DFT results

* InSnRbF6 in P1: PET-MAD-S 1.6 (machine-learned potential) (remark: doubtful) shear modulus (Hill average) 11.81 GPa, Young's modulus (Hill average) 29.65 GPa, Poisson's ratio (Hill average) 0.255, longitudinal speed of sound in a polycrystal 2.779 km/s, transverse speed of sound in a polycrystal 1.593 km/s, elastic Debye temperature 204.2 K
* Zr3Ga in Pm-3n: SCAN theoretical band gap 0.00 eV
* AlNbO4 in Cmmm, -1.5% uniaxial strain along [100]: SCAN+rVV10 volume 10.1 Å³ per atom
* TiTaAl6 in C2/m: HSE06 (remark: doubtful: it includes the strain energy of another functional's geometry) formation energy -0.42 eV per atom
* TaNa3S2Se2 in Fmm2: r2SCAN mean electron effective mass 1.54 electron masses
* LaRuC2 in Amm2: PBEsol resistivity at 300 K 62.4 μΩ cm
* Bi2CaS4 in C2/m: r2SCAN+D4 hole mass (harmonic mean over directions) 0.818 m_e
* β-Ga2O3, -1.5% biaxial strain in the (010) plane: r2SCAN lowest optical phonon at the zone centre (negative if imaginary) 111.8 cm⁻¹, mean electronic relative permittivity 3.747, long-wavelength refractive index (mean over directions) 1.936 [experiment: unstrained Ga2O3 (β, C2/m): electronic permittivity = 3.6, refractive index = 1.95 (at 800 nm, approximate, anisotropy very small)]
* WBaSe4 in I41/amd: r2SCAN density 4.823 g/cm³, mean distance to the nearest neighbour 2.481 Å, lattice constant a 10.32 Å, lattice constant c 8.236 Å, mean distance from the Se site to its first shell of neighbours 2.312 Å
* Sn2CdPbSe4 in P2/m: LDA volume 25.1 Å³ per atom
* Cu2TeBr6 in R-3, +2.4% uniaxial strain along [1-100], other dimensions held: rVV10 energy relative to the unstrained cell 1.903 meV/atom, uniaxial stress, positive in tension 0.845 GPa
* HgCd2S3 in P63mc: Stillinger-Weber (force field) (remark: without LO-TO splitting) highest zone-center phonon frequency 376 cm⁻¹
* Al2In3AsSb4 in R3m: PBEsol bulk modulus 49 GPa
* SnAg2STe2 in P3m1: HSE06 (remark: without LO-TO splitting) highest zone-center phonon frequency 216 cm⁻¹
* PdAu2In2 in P-3m1: MACE-MPA-0 (machine-learned potential) (remark: without LO-TO splitting) highest zone-center phonon frequency 137 cm⁻¹
* AuRuZrMg in P4mm: LDA theoretical band gap 0.00 eV
* InSc2N3 in I4/mmm, at 10 GPa: r2SCAN (remark: without LO-TO splitting) highest zone-center phonon frequency 617 cm⁻¹
* B3PAsSb in P3m1: PET-OMAD-S (machine-learned potential) elastic constant C44 85.74 GPa, Poisson's ratio (Hill average) 0.202, Vickers hardness (empirical estimate) 14.56 GPa, longitudinal speed of sound in a polycrystal 7.156 km/s, transverse speed of sound in a polycrystal 4.372 km/s, elastic Debye temperature 592.7 K
* In4GaAsSb4 in Imm2, at 6 GPa: BEEF-vdW (remark: without LO-TO splitting) highest zone-center phonon frequency 222 cm⁻¹
* Mg6PbO8 in Fm-3m: r2SCAN mean electron effective mass 0.37 electron masses
* TiSi3C4 in Amm2: HSE06 theoretical band gap 2.39 eV
* LuGe2TaO8 in I-4: PBEsol mean electron effective mass 1.18 electron masses
* SnPb2SrO in P4/mmm, on the lattice of Ba2SrSnO: HSE06 (remark: doubtful) density of states within about 0.2 eV of the Fermi level 0.223 states/eV per atom
* Al4Ag in R-3m: PBEsol resistivity times mean free path, ρλ (along c) 8.477 10⁻¹⁶ Ω m²
* ZrLuGe4 in Pm: HSE06 volume 19.1 Å³ per atom
* Bi2Ni in C2/m: PET-OMat-S (machine-learned potential) (remark: without LO-TO splitting) highest zone-center phonon frequency 200 cm⁻¹
* Cu2SiS2Se in Imm2: HSE06 lattice constant a 3.744 Å, lattice constant b 11.13 Å, lattice constant c 5.452 Å, density 4.362 g/cm³, mean distance to the nearest neighbour 2.209 Å, mean distance from Se to its 4 nearest neighbours 2.440 Å
* Sn4Ni2Pd in R-3m: MACE-MPA-0 (machine-learned potential) elastic constant C44 45.30 GPa, Poisson's ratio (Hill average) 0.317, longitudinal speed of sound in a polycrystal 4.043 km/s, transverse speed of sound in a polycrystal 2.094 km/s, elastic Debye temperature 257.7 K
* YIrP2 in I-4m2: HSE06 elastic Debye temperature 376.9 K
* ScAsO4 in P21/c: LDA volume 10.2 Å³ per atom
* Cu3ZnO4 in P-43m: r2SCAN volume 11.3 Å³ per atom
* ordered Mg0.75Zn0.25O in Pmmm, -2.4% biaxial strain in the (001) plane: PBEsol theoretical band gap 3.05 eV